Calculated properties

According to rev-vdW-DF2//r2SCAN+rVV10, RuO4 adsorbed on a full inhibitor layer of bis(dimethylamino)dimethylsilane (bound by SiMe2(NMe2)2 + H* → SiC4H12N* + C2H7N; 0.7 per nm²) on methylated amorphous SiO2 (a model of SiOCH), with 2.8 Si-CH3 and 1.4 OH per nm² (1.45 nm² cell) (remark: not checked against measurements; one patch of a glass that a learned potential made; the slab may have a lower form) has an adsorption energy for molecular (undissociated) adsorption, negative if favourable of -0.40 eV.